We ran PBEsol on HSE06 geometries on Ga_{In}–Fᵢ in bixbyite indium oxide (Ia3̄) (charge 0, spin 1/2, on the In site with 6 O at a mean 2.18 Å, about C1 symmetry, nucleus: In with 6 O at 2.12 to 2.32 Å, 2.32 Å from the atom with the most spin) (remark: the isotropic part lacks core polarization) and found that its ¹¹⁵In isotropic hyperfine constant is -64.6 MHz and its axial hyperfine parameter b for indium-115 (with A∥ = a + 2b) is -1.79 MHz.